First-principles data

When the reaction HI* → H* + I* on Ru(0001) precovered with 2.5 acac per nm² (1.59 nm² cell, acac: acetylacetonate) is calculated with harmonic transition-state theory on optB88-vdW//rev-vdW-DF2 (remark: the same calculation in rev-vdW-DF2 missed its lab check on clean surfaces' barriers; an adsorbed state may be short-lived; only a state on top of the layer, and a chemisorbed one may have been missed; the layer rearranges into a higher form than its reference, and a lower one may exist; a lower path, on which other bonds change too, may exist; the saddle is mainly another motion than the bond's breaking), the log10 of the forward rate constant in s⁻¹ (200 °C) is 7.5, the log10 of the forward rate constant in s⁻¹ (300 °C) is 8.4 and the log10 of the forward rate constant in s⁻¹ (400 °C) is 9.0. We ran harmonic transition-state theory on rev-vdW-DF2 on the surface reaction SiH2I2(ad) → SiH2I(ad) + I(ad) on the Si termination of C54-TiSi2(111) in the presence of 15.4 preadsorbed F atoms per nm² (1.36 nm² cell) (remark: this method missed its lab check on clean surfaces' barriers; the surface itself rearranges; the layer rearranges into a lower form than its reference; the layer has a lower arrangement that the search missed; counts from the reactant's rearranged layer; the top may be too high, as its layer is in a higher form than the reactant's; may include a further rebuilding of the surface) and found that its log10 of the forward rate constant in s⁻¹ (200 °C) is -13.4, its log10 of the forward rate constant in s⁻¹ (300 °C) is -8.9 and its log10 of the forward rate constant in s⁻¹ (400 °C) is -5.8. We ran harmonic transition-state theory on RPBE//rev-vdW-DF2 on the reaction Hf(NH2)(Cp)* + H* → Hf(NH2)* + CpH* on Hf/N-terminated HfN(100) (remark: close to its periodic image, so may depend on the cell's size; a lower minimum lies just before the saddle; only an estimate, as no saddle converged) and found that its log10 of the forward rate constant in s⁻¹ (200 °C, per site at unit coverages) is -11.3, its log10 of the forward rate constant in s⁻¹ (300 °C, per site at unit coverages) is -7.2 and its log10 of the forward rate constant in s⁻¹ (400 °C, per site at unit coverages) is -4.2. We ran harmonic transition-state theory on RPBE//rev-vdW-DF2 on Cl loss from SiH3Cl* to give SiH3* and Cl* on the Si-terminated (111) facet of CoSi2 already carrying 5.4 Co adatoms per nm² (1.12 nm² cell) (remark: an adsorbed state may be short-lived; it may split as it lands; the barrier may be too low, as DFT didn't follow the whole path) and found that its log10 of the forward rate constant in s⁻¹ (200 °C) is 6.8, its log10 of the forward rate constant in s⁻¹ (300 °C) is 7.7 and its log10 of the forward rate constant in s⁻¹ (400 °C) is 8.4. When cyclo[CCCH2CHCCCHCH]* → CCH2CHCCCHCHC* on Ir(100) is calculated with harmonic transition-state theory on r2SCAN+rVV10//rev-vdW-DF2 (remark: the same calculation in rev-vdW-DF2 missed its lab check on barriers), the log10 of the forward rate constant in s⁻¹ (200 °C) is -0.1, the log10 of the forward rate constant in s⁻¹ (300 °C) is 2.3, the log10 of the forward rate constant in s⁻¹ (400 °C) is 4.0 and the log10 of the backward rate constant in s⁻¹ (300 °C) is -6.4. We ran harmonic transition-state theory on optB88-vdW//rev-vdW-DF2 on WCl* → W* + Cl* on tetragonal WSi2(112), Si termination plus 12.1 Si/nm² preadsorbed (1.24 nm² cell) (remark: the same calculation in rev-vdW-DF2 missed its lab check on clean surfaces' barriers; the surface itself rearranges) and found that its log10 of the forward rate constant in s⁻¹ (200 °C) is 7.5, its log10 of the forward rate constant in s⁻¹ (300 °C) is 8.4 and its log10 of the forward rate constant in s⁻¹ (400 °C) is 9.0. We ran harmonic transition-state theory on optB88-vdW//rev-vdW-DF2 on the reaction HCOOH* → COOH* + H* on Mo(321) precovered with 7.2 Cl per nm² (1.11 nm² cell) (remark: the same calculation in rev-vdW-DF2 missed its lab check on clean surfaces' barriers; the layer rearranges into a higher form than its reference, and a lower one may exist; the barrier may be too high, as the path starts above the reactants' lowest state) and found that its log10 of the forward rate constant in s⁻¹ (200 °C) is 6.8, its log10 of the forward rate constant in s⁻¹ (300 °C) is 7.8 and its log10 of the forward rate constant in s⁻¹ (400 °C) is 8.5. When the surface reaction Rh(acac)(CO)2* -> Rh(CO)2* + acac* on the (211) surface of Rh precovered with 7.9 NH per nm² (1.78 nm² cell, acac: acetylacetonate) is calculated with harmonic transition-state theory on optB88-vdW//rev-vdW-DF2 (remark: the same calculation in rev-vdW-DF2 missed its lab check on clean surfaces' barriers; DFT didn't follow the whole path; may be too fast, as any rise to the separated fragments isn't counted), the log10 of the forward rate constant in s⁻¹ (200 °C) is 0.1, the log10 of the forward rate constant in s⁻¹ (300 °C) is 2.6, the log10 of the forward rate constant in s⁻¹ (400 °C) is 4.3 and the log10 of the reaction probability per collision from the gas (300 °C, if the layer doesn't block it) is 0.0. We ran harmonic transition-state theory on optB88-vdW//rev-vdW-DF2 on the reaction NiHCl* + H* → NiCl* + H2* on Al-terminated Ni2Al3(10-11) (remark: the same calculation in rev-vdW-DF2 missed its lab check on barriers; the saddle is only one stage's, and another may be higher; DFT didn't follow the whole path) and found that its log10 of the forward rate constant in s⁻¹ (200 °C, per site at unit coverages) is 4.1, its log10 of the forward rate constant in s⁻¹ (300 °C, per site at unit coverages) is 5.8, its log10 of the forward rate constant in s⁻¹ (400 °C, per site at unit coverages) is 7.0 and its log10 of the backward rate constant in s⁻¹ (300 °C, per site at unit coverages) is 9.4. When the reaction COH* → OH* + C* on Al/Cu-terminated η2-CuAl(001) (axes b < c < a) is calculated with harmonic transition-state theory on rev-vdW-DF2 (remark: this method missed its lab check on barriers), the log10 of the forward rate constant in s⁻¹ (200 °C) is 12.3, the log10 of the forward rate constant in s⁻¹ (300 °C) is 12.5, the log10 of the forward rate constant in s⁻¹ (400 °C) is 12.6 and the log10 of the backward rate constant in s⁻¹ (300 °C, per site at unit coverages) is -2.0. We ran harmonic transition-state theory on RPBE//rev-vdW-DF2 on the reaction W((CH3)3CN)* → W(CH3C(CH2)(CH3)N)* + H* on W(110) (remark: a bond is so stretched that an adsorbate may be little more than its pieces; a ligand is bound by another atom than usual; the barrier may be too low, as DFT didn't follow the whole path) and found that its log10 of the forward rate constant in s⁻¹ (200 °C) is 6.1, its log10 of the forward rate constant in s⁻¹ (300 °C) is 7.2 and its log10 of the forward rate constant in s⁻¹ (400 °C) is 8.0. When the splitting of surface-bound SiH3CH3 into surface-bound SiH2CH3 and one hydrogen adatom on the molybdenum/silicon-terminated (110) face of tetragonal MoSi2 is calculated with harmonic transition-state theory on RPBE//rev-vdW-DF2 (remark: an earlier saddle may be higher), the log10 of the forward rate constant in s⁻¹ (200 °C) is 12.6, the log10 of the forward rate constant in s⁻¹ (300 °C) is 12.7, the log10 of the forward rate constant in s⁻¹ (400 °C) is 12.7, the log10 of the backward rate constant in s⁻¹ (300 °C, per site at unit coverages) is 12.5 and the log10 of the reaction probability per collision from the gas (300 °C) is 0.0. When the dissociation of adsorbed PF3 into adsorbed PF2 and F on Ni/Si-terminated NiSi(010) (b < a < c setting) is calculated with harmonic transition-state theory on optB88-vdW//rev-vdW-DF2 (remark: the same calculation in rev-vdW-DF2 missed its lab check on barriers), the log10 of the forward rate constant in s⁻¹ (200 °C) is 7.7, the log10 of the forward rate constant in s⁻¹ (300 °C) is 8.5, the log10 of the forward rate constant in s⁻¹ (400 °C) is 9.1, the log10 of the backward rate constant in s⁻¹ (300 °C, per site at unit coverages) is -0.7 and the log10 of the reaction probability per collision from the gas (300 °C) is -0.1. We ran harmonic transition-state theory on RPBE//rev-vdW-DF2 on SiCl2N(CH3)2(ads) → N(CH3)2(ads) + SiCl2(ads) on ScSi(010) (Sc/Si termination, cell axes c < a < b) (remark: further bonds break past the saddle) and found that its log10 of the forward rate constant in s⁻¹ (200 °C) is 4.5, its log10 of the forward rate constant in s⁻¹ (300 °C) is 6.0, its log10 of the forward rate constant in s⁻¹ (400 °C) is 7.1 and its log10 of the backward rate constant in s⁻¹ (300 °C, per site at unit coverages) is 2.9. When the reaction MoI* + H* → Mo* + HI* on Si-terminated Mo5Si3(110) is calculated with harmonic transition-state theory on r2SCAN+rVV10//rev-vdW-DF2 (remark: the same calculation in rev-vdW-DF2 missed its lab check on barriers; the path's real top is probably higher; only an estimate, as no saddle converged), the log10 of the forward rate constant in s⁻¹ (200 °C, per site at unit coverages) is -18.1, the log10 of the forward rate constant in s⁻¹ (300 °C, per site at unit coverages) is -12.6, the log10 of the forward rate constant in s⁻¹ (400 °C, per site at unit coverages) is -8.7 and the log10 of the backward rate constant in s⁻¹ (300 °C, per site at unit coverages) is 11.0. When H loss from Si3H8* to give SiH3SiHSiH3* and H* on the Si-terminated (110) facet of Mo3Si already carrying 8.9 Cl adatoms per nm² (1.35 nm² cell) is calculated with harmonic transition-state theory on r2SCAN+rVV10//rev-vdW-DF2 (remark: the same calculation in rev-vdW-DF2 missed its lab check on clean surfaces' barriers; the saddle has no imaginary mode on a rigid slab; the layer rearranges into a higher form than its reference, and a lower one may exist; the barrier may be too low, as DFT didn't follow the whole path; the saddle is mainly another motion than the bond's breaking), the log10 of the forward rate constant in s⁻¹ (200 °C) is -15.5, the log10 of the forward rate constant in s⁻¹ (300 °C) is -11.1, the log10 of the forward rate constant in s⁻¹ (400 °C) is -8.1 and the log10 of the reaction probability per collision from the gas (300 °C, if the layer doesn't block it) is -23.9.